{"compound": "Ba2TlPCl2", "space_group": "P-6m2, no. 187", "method": "GW (G0W0 from LDA)", "theoretical band gap [eV]": 1.43}
{"compound": "Mo2IrNiSi2", "space_group": "F-43m, no. 216", "system": "at 2 gigapascals", "method": "r²SCAN", "density of states within about 0.4 eV of the Fermi level [states/eV per atom]": 0.906}
{"compound": "CuIn2BiSe2", "space_group": "I-4m2, no. 119", "method": "r²SCAN", "formation energy [eV per atom]": -0.32}
{"compound": "IrFeBi2O8", "space_group": "Cmmm, no. 65", "method": "SevenNet-l3i5 (machine-learned potential)", "lowest optical phonon at the zone centre (negative if imaginary) [cm⁻¹]": 51.93}
{"compound": "SrGeS3", "space_group": "Pm-3m, no. 221", "method": "MACE-MPA-0 (machine-learned potential)", "volume [Å³ per atom]": 22.3}
{"compound": "Cs2TlAlCl6", "space_group": "Fm-3m, no. 225", "system": "biaxially strained by +1.5% in the (111) plane", "method": "PBEsol", "volume [Å³ per atom]": 30.5}
{"compound": "NbO2", "space_group": "C2/m", "method": "LDA", "theoretical band gap [eV]": 0.00, "experiment": "NbO2 (I41/a): band gap = 0.88 eV"}
{"compound": "Ca2RhZnO6", "space_group": "C2/m, no. 12", "system": "at 10 gigapascals", "method": "PBEsol+SOC", "density of states within about 0.2 eV of the Fermi level [states/eV per atom]": 0.454, "largest spin moment on one atom [μB]": 1.111, "largest orbital moment on one atom, in size [μB]": 0.007}
{"compound": "B20 NiSi", "space_group": "P213", "method": "r²SCAN", "lattice constant a [Å]": 4.465, "density [g/cm³]": 6.476, "mean distance to the nearest neighbour [Å]": 2.334, "shortest distance from Ni to its first shell of neighbours [Å]": 2.334, "longest distance from Ni to its first shell of neighbours [Å]": 2.420, "experiment": "NiSi (B31 (MnP type), Pnma): density = 5.86 g/cm³"}
{"compound": "LiCuN", "space_group": "Pmn21", "method": "SevenNet-0 (machine-learned potential)", "remark": "doubtful: it relaxed to a cell whose proportions differ from the given one's by over 8%; without LO-TO splitting", "highest zone-center phonon [cm⁻¹]": 463}
{"compound": "Sc2Ti2BiSb", "space_group": "Cmmm, no. 65", "method": "SG4", "density of states within about 0.4 eV of the Fermi level [states/eV per atom]": 1.107, "energy relative to the I4mm order [meV/atom]": 1.917}
{"compound": "LuGa2Al2", "space_group": "I4/mmm, no. 139", "method": "r²SCAN", "volume [Å³ per atom]": 18.3}